{"formula": "ZrGe2", "sg": "Fddd", "xc": "DFT (r2SCAN)", "mean energy of a set of vacancies [eV]": 2.13}
{"formula": "Ta₆V₇", "sg": "R-3m", "xc": "DFT (r2SCAN)", "bulk modulus [GPa]": 208}
{"formula": "Ta₁₁PtSi₂₄", "sg": "C2", "case": "(110) surface", "xc": "DFT (r2SCAN)", "surface energy [J/m2]": 1.92}
{"formula": "K₂Cd₂O₃", "sg": "P2₁/c", "xc": "G₀W₀@r2SCAN", "computed excess of the least direct gap over the band gap by G0W0, before the exciton [eV]": 0.00}
{"formula": "La₂Pd₄GaGe₃", "sg": "P4mm", "case": "(103) surface", "xc": "DFT (r2SCAN)", "remark": "on the second side of (103), S next to La, H to La and Pd", "barrier to splitting adsorbed H2S in r2SCAN [eV]": 0.11, "transition-state energy for splitting H2S in r2SCAN [eV]": -0.515}
{"formula": "LiGe3P3", "sg": "Pbam", "xc": "G0W0 with spin-orbit coupling", "computed band gap [eV]": 1.60}
{"formula": "ScZr2Ga2", "sg": "P4/mbm", "case": "(201) surface", "xc": "DFT (r2SCAN)", "work function [eV]": 4.19}
{"formula": "strontium orthotitanate", "sg": "Pbam", "xc": "DFT (r2SCAN)", "density [g/cm³]": 4.94, "energy above competing phases [meV/atom]": 153, "cohesive energy [eV/atom]": 5.99, "lab value": "Sr2TiO4 (I4/mmm): density = 4.7 g/cm³"}
{"formula": "NaMg₃Ga₈", "sg": "P3m1", "xc": "DFT (r2SCAN)", "volume [Å³/atom]": 18.7}
{"formula": "NbNiB₃", "sg": "Cmcm", "case": "(010) surface", "xc": "DFT (r2SCAN)", "work function [eV]": 5.10}
{"formula": "AsSe₂", "sg": "C2/m", "xc": "r2SCAN+D4", "density [g/cm³]": 5.14, "energy above competing phases [meV/atom]": 40}
{"formula": "La₄PtO₈", "sg": "C2/m", "xc": "r2SCAN+U+rVV10", "volume [Å³/atom]": 16.5}
{"formula": "Hg₄CdGa₂Te₈", "sg": "I-4m2", "case": "neutral vacancy on the Hg sublattice", "xc": "r2SCAN+rVV10", "change of the net moment by a vacancy [μB]": 0.00}
{"formula": "YNi₂Ge₃", "sg": "I4/mmm", "xc": "DFT (r2SCAN)", "net moment [μB/atom]": 0.00}
{"formula": "MnW₁₂Mo₁₁O₄₈", "sg": "Cmmm", "xc": "r2SCAN+U", "volume [Å³/atom]": 11.7}
{"formula": "LiBaP", "sg": "P6₃/mmc", "xc": "DFT (r2SCAN)", "density [g/cm³]": 3.78, "energy above competing phases [meV/atom]": -40, "cohesive energy [eV/atom]": 3.44}
{"formula": "Cu₂BeCl₄", "sg": "I-42m", "xc": "DFT (r2SCAN)", "net moment [μB/atom]": 0.00}
{"formula": "Ti₄TaN₄", "sg": "I4/m", "case": "element: O", "xc": "the filling of voids (the only filling that fitted)", "O atoms taken up per formula unit": 1}
{"formula": "double perovskite La₂FeCrO₆", "sg": "P2₁/c", "xc": "r2SCAN+U", "bulk modulus [GPa]": 180}
{"formula": "Ca₃La₃Ge₄", "sg": "Amm2", "xc": "DFT (r2SCAN)", "elongation of the equilibrium shape": 1.05, "flatness of the equilibrium shape": 1.065, "mean surface energy of the equilibrium shape [J/m²]": 0.97, "formation energy of a 5 nm particle [eV per atom]": -0.628, "sphericity of the equilibrium shape": 0.96}
{"formula": "Ti₃WMo₂B₄", "sg": "Amm2", "case": "(122) surface", "xc": "the study of adsorption in HSE06+D4 (starting from r2SCAN's structures)", "adsorption energy of CO by HSE06+D4 [eV]": -2.98}
{"formula": "HoNiAl", "sg": "P-62m", "xc": "DFT (r2SCAN)", "density [g/cm³]": 7.87, "energy above competing phases [meV/atom]": 7, "states at Fermi level [per eV per atom]": 0.76}
{"formula": "anti-ThCr2Si2-type La₂BiO₂", "case": "(101) surface", "xc": "DFT (r2SCAN)", "work function [eV]": 3.57}
{"formula": "BC₁₈O₂F₁₅", "sg": "P-1", "xc": "r2SCAN+rVV10", "net moment [μB/atom]": 0.00}
{"formula": "ZnAlON", "sg": "Pmc2₁", "xc": "evGW0 from r2SCAN", "least direct gap by evGW0 [eV]": 4.81}
{"formula": "Mn₂NiPtSb₂", "sg": "I-42d", "xc": "DFT (r2SCAN)", "density [g/cm³]": 9.06, "energy above competing phases [meV/atom]": 8, "cohesive energy [eV/atom]": 4.12, "states at Fermi level [per eV per atom]": 0.31}
{"formula": "BaZnIn₃", "sg": "I4mm", "case": "(112) surface", "xc": "RPBE", "remark": "relaxed again to a volume 8% larger than its try's", "adsorption energy of N by RPBE [eV]": 0.83}
{"formula": "LaMgGeSi", "sg": "I4₁/amd", "case": "H interstitial defect", "xc": "DFT (r2SCAN)", "binding energy of one added H atom [eV]": 0.29, "volume that one added H atom takes up [Å³]": -1.1, "change of the cell's net moment with one H atom added [μB]": 0.00}
{"formula": "Ba2F5", "sg": "R-3m", "xc": "r2SCAN+rVV10", "density [g/cm³]": 4.96, "energy above competing phases [meV/atom]": 22, "cohesive energy [eV/atom]": 4.88}
{"formula": "CuAlTeSe", "sg": "Cc", "xc": "DFT (r2SCAN)", "energy of formation [eV/atom]": -0.57}
{"formula": "Fe₆CoGe", "sg": "R-3m", "xc": "DFT (r2SCAN)", "energy of formation [eV/atom]": -0.08}
{"formula": "La5Ge3", "sg": "P63/mcm", "case": "(11-22) surface", "xc": "DFT-PBEsol", "work function [eV]": 3.10}